Computed values

Within r2SCAN, ScNiB$_{3}$ (Cmcm) (remark: metallic, and in good metals electrons carry most of the heat) is found to have a bulk over shear modulus of 1.24, a longitudinal sound speed of 9.50 km/s, a transverse sound speed of 5.92 km/s, a mean sound speed of 6.52 km/s, a Debye temperature of 928 K and a minimum lattice thermal conductivity of 2.7 W/(m K). BaAgCoF$_{6}$ (P1) was studied in r2SCAN+U, where its bulk over shear modulus equals 2.03, its longitudinal sound speed equals 3.49 km/s, its transverse sound speed equals 1.91 km/s, its mean sound speed equals 2.13 km/s, its Debye temperature equals 264 K and its minimum lattice thermal conductivity equals 0.71 W/(m K). Within r2SCAN, CoIr3 (Pmmm) (remark: metallic, and in good metals electrons carry most of the heat) is found to have a bulk over shear modulus of 1.70, a longitudinal sound speed of 5.41 km/s, a transverse sound speed of 3.11 km/s, a mean sound speed of 3.45 km/s, a Debye temperature of 432 K and a minimum lattice thermal conductivity of 1.1 W/(m K). Ca$_{2}$ZnFeSi$_{4}$O$_{12}$ (C2) was studied in r2SCAN+U, where its bulk over shear modulus equals 2.42, its longitudinal sound speed equals 6.97 km/s, its transverse sound speed equals 3.60 km/s, its mean sound speed equals 4.03 km/s, its Debye temperature equals 536 K and its minimum lattice thermal conductivity equals 1.6 W/(m K).